Computed values

We ran r2SCAN with spin–orbit coupling on intermetallic TaMo3Fe8 (P3m1, #156) and found that its orbital moments (spins along c, Ta) is 0.012 μB and its orbital moments (spins along a, Ta) is 0.012 μB.